CuSnSb (Pmn21) by r²SCAN -> EPC constant λ 0.569, electron MFP at 300 K 7.545 nm
MgAl2Se4 (I-4) by vdW-DF3-opt2 -> atomic volume 25.3 Å^3/atom
Ga7P3N2Sb2 (R3m) by GGA-PBEsol -> frequency of the lowest Γ-point optical mode (negative values denote imaginary frequencies) 30.36 cm^-1
CsRbCaCl4 (I4mm), under biaxial strain of +2.4% in the (001) plane by DFT-LDA -> atomic volume 32.3 Å^3/atom